First-principles data

- reduced-density amorphous InGaZnO₄ (ρ = 4.75 g cm⁻³), Zn atom (bonded to 4 O; 3.91 Å from the defect) at an O vacancy (charge 0; the missing O was bonded to 2 In, 1 Ga and 1 Zn; nearest metals Ga at 2.0 Å, Zn at 2.5 Å, In at 2.6 Å, In at 2.9 Å and Zn at 3.3 Å): r2SCAN meta-GGA (remark: not checked against measurements; a learned potential made the glass; with the core hole its sign may differ) initial-state ΔBE(Zn 1s) vs. the Zn mean in the defect-free film -0.21 eV, initial-state contribution to the Zn 1s binding energy shift, referenced to the same atom with no defect present -0.01 eV